Formula & Symmetry & Case & Theory & Remark & Result \\
\hline
paramelaconite (Cu$_{4}$O$_{3}$) & - & neutral point defect Vac$_\text{O}$ (site 1 of 2), Cu-rich limit, 28-atom supercell & DFT (PBEsol) & doubtful: it includes the strain energy of another functional's geometry & formation energy 1.30 eV \\
Cu$_{2}$HgSiSe$_{4}$ & I$\bar{4}$ & point defect Ga$_\text{Si}$, site fraction 1/4 & DFT (PBE) & - & unit-cell parameter a 5.723 Å; cell length c 11.56 Å; mean dopant-site bond length (CN = 4) 2.467 Å; change in cell volume per atom 0.564 % \\